Simulation summary

At the DFT-r2SCAN level, Ge1 I1 O6 Rb1 (#149) shows a bulk modulus K of 62 GPa.
At the DFT-r2SCAN level, Nb3 Ni1(111) surface (#223) (ISPIN = 1) shows a surface energy per unit area of 2.4 J/m^2.